Computed values

| Formula | System | Method | Remark | Result |
|---|---|---|---|---|
| Mn replacing Al at the 180° (10-10) DW in wurtzite-phase AlN | the zigzag inversion boundary IDB*, charge -1, one defect per 93 Å² of wall | r²SCAN+rVV10 | not checked against measurements; uncorrected for its images' field, which can attract the wall | binding energy to the wall (positive if they attract) 0.040 eV; size of its energy difference between the two domains 0.000 eV |
| a-InZnO (In:Zn = 1:5) | Zn atom (neighbours O at 1.98, 1.99, 1.99 and 2.04 Å; nearest metal Zn at 2.71 Å; 2.05 Å from the defect) at an O vacancy (charge +2; the missing O was bonded to 4 Zn; nearest metals Zn at 1.7 Å, Zn at 2.1 Å, Zn at 2.9 Å, Zn at 2.9 Å and Zn at 3.0 Å) | HSE06 on r²SCAN geometries | such values missed their lab check; a learned potential made the glass | quadrupole coupling C_Q of ⁶⁷Zn -12.3 MHz; field-gradient asymmetry η 0.66 |
| subsurface F_i in MoSi2(112) (tetragonal, Si termination) | 1.2 F atoms/nm², most stable site 2.15 to 4.3 Å deep | rev-vdW-DF2 | - | vibrational frequency of F in the fixed host (lowest of three modes) 327 cm⁻¹; vibrational frequency of F in the fixed host (middle of three modes) 378 cm⁻¹; vibrational frequency of F in the fixed host (highest of three modes) 399 cm⁻¹ |
| m-phase HfO2 (P21/c) containing lanthanum at 9.38% and phosphorus at 9.38% of all cations | stress-free, one quasi-random Hf26La3P3O64 cell | LDA | not checked against measurements | mean optical permittivity 4.77 |
| amorphous TiO2 film surface with an areal OH density of 4.1/nm² | MoO2Cl2 adsorbed on a full inhibitor layer of acetylacetone (enol) (bound by Hacac + OH* → C5H7O2* + H2O; 2.0 per nm²), less one molecule per cell,, 1.46 nm² cell | HSE06-D3(BJ)//r²SCAN+rVV10 | not checked against measurements; a better pose may have been missed; one patch of a glass that a learned potential made | molecular adsorption energy (negative if bound) -1.21 eV |
| a-InGaZnO4 | O atom (neighbours Ga at 1.79 Å (which has 3 O), Zn at 1.97 Å (5 O), Zn at 2.00 Å (5 O); 2.6 Å from the defect) at an O vacancy (charge +1; the missing O was bonded to 1 In, 1 Ga and 2 Zn; nearest metals Ga at 1.9 Å, Zn at 2.0 Å, In at 2.5 Å, Zn at 2.6 Å and Zn at 3.3 Å) | LAK on r²SCAN geometries | a learned potential made the glass; it may ionize in a larger cell; this form is never the stable one in HSE06 | net s spin on the atom (in its PAW sphere) 0.006 electrons; net p spin on the atom (in its PAW sphere) 0.060 electrons |
| the reaction MoO(OH)I2* → MoOI2* + OH* on Mo(110) | - | harmonic transition-state theory on RPBE//rev-vdW-DF2 | further bonds break past the saddle | log10 of the forward rate constant in s⁻¹ (200 °C) 8.9; log10 of the forward rate constant in s⁻¹ (300 °C) 9.6; log10 of the forward rate constant in s⁻¹ (400 °C) 10.0; log10 of the backward rate constant in s⁻¹ (300 °C, per site at unit coverages) 7.0 |
| wurtzite Al0.75Sc0.25N with 8.33% Ca and 8.33% Ti on the cation sublattice | stress-free, one quasi-random Al28Sc12Ti4Ca4N48 cell, single domain | HSE06 | not checked against measurements | piezoelectric constant e33 2.36 C/m²; piezoelectric constant e31 -0.63 C/m²; piezoelectric constant e15 -0.25 C/m²; piezoelectric constant e31,f of a clamped film -2.10 C/m² |
| aqueous Al(OH)2(H2O)-NHAl(OH)2(H2O) + H3PO4 reaction (Al–N cleavage, AlN cluster model) | 3 further explicit waters, etchant at 1 mol/L, a path on which the metal first binds the new group | ωB97M-V/SMD//B3LYP-D4 | this method missed its lab check; the metal has fewer neighbors than in many solids, so may react far more easily than its film; the metal may hold too few waters; ωB97M-V's barriers on metals are below measured ones; forms with a further bridge, which can be much lower, were left out | gas-phase electronic part of the Gibbs energy barrier at 25 °C 27.6 kJ/mol; continuum solvation part of the Gibbs energy barrier at 25 °C 47.1 kJ/mol; zero-point part of the Gibbs energy barrier at 25 °C -16.5 kJ/mol; thermal enthalpy part of the Gibbs energy barrier at 25 °C 2.1 kJ/mol; entropic (-TΔS) part of the Gibbs energy barrier at 25 °C -5.7 kJ/mol |
| amorphous phase of In-Ga-Zn-O with 1:3:6 cation stoichiometry | Zn atom (bonded to 5 O; 3.50 Å from the defect) at an O vacancy holding one H (charge -1; as H on metal; the missing O was bonded to 1 Ga and 2 Zn; nearest metals Ga at 1.5 Å, Zn at 1.7 Å, Zn at 1.8 Å, Zn at 2.7 Å and Ga at 3.3 Å) | r2SCAN | such values missed their lab check; a learned potential made the glass; metals trap two of the electrons, and in HSE06 such forms are almost never as stable as charge +1; the sign means little, as η is near 1 | quadrupole coupling C_Q of ⁶⁷Zn 13.4 MHz; field-gradient asymmetry η 0.94 |
| dissociation of Al(acac)Cl* into Al(acac)* and Cl* on Al/Rh-terminated RhAl(110) | acac: acetylacetonate | rev-vdW-DF2 | - | Al-Cl distance in the transition state (breaking bond) 2.70 Å; magnitude of the transition state's imaginary frequency (rigid slab) 56 cm-1; net Bader charge on the adsorbate in the transition state 0.50 e; zero-point correction to the forward barrier 0.02 eV |
| a-InZnO (In:Zn = 1:2) | O atom (of those within 4 Å) whose 1s level changes most at an O vacancy (charge +2) | r²SCAN ΔSCF | not checked against measurements; a learned potential made the glass; some sites aren't minima in HSE06; some sites include a lasting rearrangement of the glass | scatter (1σ) of the core-level O 1s binding-energy shift (over 8 sites) 0.15 eV |
| gas-phase dissociative electron attachment e⁻ + InCl(NMe2) → InCl + NMe2⁻ | - | B2GP-PLYP-D3(BJ)//ωB97X-D3(BJ) | not checked against measurements | thermochemical threshold energy at 0 K 0.07 eV |
| an isolated pair of neutral As and Lu atoms | lowest electronic state found, relative to the separate atoms | scalar-relativistic MP2 | not checked against measurements | interaction energy (2 Å apart) -1.085 eV; interaction energy (2.2 Å apart) -2.617 eV |
| GaAs(110), with one OH on each top Ga and one H on each top As | etch step *Ga + *OH + HBr(g) → *Ga-Br + H2O(g) (HBr turning OH into H2O), 1.35 nm² cell | transition-state theory on RPBE//r²SCAN+rVV10 | not checked against measurements; a higher saddle may lie on the way; the saddle covers only a later part of the step; the surface is metastable, as it has a lower form | log10 of the rate constant of crossing the barrier in s⁻¹ (from the start of the path, 25 °C) 8.0; log10 of the rate constant of crossing the barrier in s⁻¹ (from the start of the path, 250 °C) 9.8; log10 of the rate constant of crossing the barrier in s⁻¹ (from the start of the path, 600 °C) 10.7 |
| adsorbed Mo(NH2)F2 on β-phase Mo2N(001) with a mixed Mo–N termination | - | RPBE//rev-vdW-DF2 | the same calculation in rev-vdW-DF2 missed its lab check | formation energy (against Mo(s), HF(g), NH3(g) and H2(g)) -2.06 eV |